DFT results

With r2SCAN, we obtain for Cu$_{4}$GeTe$_{5}$ (R$\bar{3}$m) an average volume per atom of 21 Å³ per atom.
With PBEsol, we obtain for Bi$_{5}$InBa$_{2}$ (I4mm) (-1.2% uniaxial strain along [110]) an average volume per atom of 32 Å³ per atom.